{"formula": "monoclinic hafnium(IV) oxide", "sg": "P21/c, No. 14", "case": "Ta on the Hf site, charge -1, spin 1, about C1 symmetry, nucleus: O with 2 Hf at 2.00 to 2.07 Å and 1 Ta at 2.11 Å, 2.11 Å from the atom with the most spin", "xc": "r²SCAN on HSE06 geometries", "remark": "in a test radical the isotropic part was over 25% off the all-electron value", "a_iso(¹⁷O) [MHz]": -0.76, "anisotropic ¹⁷O hyperfine coupling constant b (A∥ = a + 2b) [MHz]": -1.59}
{"formula": "InGaZnO4 (indium gallium zinc oxide)", "sg": "P2/m, No. 10", "case": "Cr on the Ga site, Ga and Zn ordered in rows, charge +1, spin 1, about Cs symmetry, nucleus: O with 1 Cr at 1.81 Å, 1 Ga at 1.95 Å and 1 Zn at 2.06 Å, 1.81 Å from the atom with the most spin, mean of 2 alike", "xc": "DD-PBE0 on HSE06 geometries", "a_iso(¹⁷O) [MHz]": 1.97, "anisotropic ¹⁷O hyperfine coupling constant b (A∥ = a + 2b) [MHz]": -5.36, "nuclear quadrupole coupling constant of ¹⁷O [MHz]": 6.14, "spin-up minus spin-down electron count in the atom's Voronoi cell [electrons]": 0.009}
{"formula": "alpha-quartz silicon(IV) oxide", "sg": "P3221, No. 154", "case": "O vacancy defect, charge -1, spin 1/2, about C1 symmetry, nucleus: O with 2 Si at 1.60 to 1.61 Å, 3.79 Å from the atom with the most spin", "xc": "DFT-HSE06", "remark": "a lower, rearranged state exists", "a_iso(¹⁷O) [MHz]": -8.80, "anisotropic ¹⁷O hyperfine coupling constant b (A∥ = a + 2b) [MHz]": -0.75, "nuclear quadrupole coupling constant of ¹⁷O [MHz]": -5.56, "electric field gradient asymmetry parameter": 0.12, "spin-up minus spin-down electron count in the atom's Voronoi cell [electrons]": 0.021, "spin-up minus spin-down s occupation in the atom's PAW sphere [electrons]": 0.001}
{"formula": "α-aluminum(III) oxide", "case": "Zn on the Al site, charge 0, spin 1/2, about C1 symmetry, nucleus: O with 3 Al at 1.85 to 1.96 Å and 1 Zn at 1.92 Å, 3.94 Å from the atom with the most spin", "xc": "DFT-HSE06", "a_iso(¹⁷O) [MHz]": -26.7, "anisotropic ¹⁷O hyperfine coupling constant b (A∥ = a + 2b) [MHz]": -29.3, "nuclear quadrupole coupling constant of ¹⁷O [MHz]": -4.23, "electric field gradient asymmetry parameter": 0.70, "spin-up minus spin-down electron count in the atom's Voronoi cell [electrons]": 0.172, "spin-up minus spin-down s occupation in the atom's PAW sphere [electrons]": 0.005}
{"formula": "β-gallium sesquioxide", "case": "complex of an O interstitial and an O interstitial, charge +1, spin 1/2, about C1 symmetry, nucleus: O with 1 O at 1.43 Å and 1 Ga at 1.86 Å, part of the defect, 2.53 Å from the atom with the most spin", "xc": "DFT-HSE06", "remark": "this charge is never the stable one", "a_iso(¹⁷O) [MHz]": -0.34, "anisotropic ¹⁷O hyperfine coupling constant b (A∥ = a + 2b) [MHz]": -1.72, "nuclear quadrupole coupling constant of ¹⁷O [MHz]": -19.7, "electric field gradient asymmetry parameter": 0.42, "spin-up minus spin-down electron count in the atom's Voronoi cell [electrons]": 0.006, "Np↑ − Np↓ in the atom's PAW sphere [electrons]": 0.006}
{"formula": "wurtzite zinc monoxide", "sg": "P63mc, No. 186", "case": "complex of Al on the Zn site and a Zn vacancy defect, charge +1, spin 1, about Cs symmetry, nucleus: O with 3 Zn at 2.00 to 2.01 Å, with the most spin, mean of 2 alike", "xc": "DFT-HSE06", "a_iso(¹⁷O) [MHz]": -27.0, "anisotropic ¹⁷O hyperfine coupling constant b (A∥ = a + 2b) [MHz]": -62.7, "nuclear quadrupole coupling constant of ¹⁷O [MHz]": -13.3, "electric field gradient asymmetry parameter": 0.01, "spin-up minus spin-down electron count in the atom's Voronoi cell [electrons]": 0.859, "spin-up minus spin-down s occupation in the atom's PAW sphere [electrons]": 0.013}
{"formula": "cubic diindium trioxide", "case": "Zn on the In site, charge +1, spin 1, on the In site with 6 O at a mean 2.19 Å, about C2 symmetry, nucleus: O with 4 In at 2.14 to 2.29 Å, 2.66 Å from the atom with the most spin, mean of 2 alike", "xc": "PBEsol on HSE06 geometries", "remark": "a lower, rearranged state exists", "a_iso(¹⁷O) [MHz]": -3.84, "anisotropic ¹⁷O hyperfine coupling constant b (A∥ = a + 2b) [MHz]": -11.7, "nuclear quadrupole coupling constant of ¹⁷O [MHz]": -1.62, "spin-up minus spin-down electron count in the atom's Voronoi cell [electrons]": 0.148}
{"formula": "ordered Hf0.5Zr0.5O2", "sg": "Pc, No. 7", "case": "O interstitial, polar orthorhombic phase, Hf and Zr in alternate (001) planes, charge +1, spin 1/2, about C1 symmetry, nucleus: O with 1 O at 1.31 Å, 2 Zr at 2.15 to 2.22 Å and 1 Hf at 2.86 Å, part of the defect, 1.31 Å from the atom with the most spin", "xc": "PBEsol on HSE06 geometries", "remark": "this charge is never the stable one", "a_iso(¹⁷O) [MHz]": -12.6, "anisotropic ¹⁷O hyperfine coupling constant b (A∥ = a + 2b) [MHz]": -52.3, "nuclear quadrupole coupling constant of ¹⁷O [MHz]": -13.8, "spin-up minus spin-down electron count in the atom's Voronoi cell [electrons]": 0.301}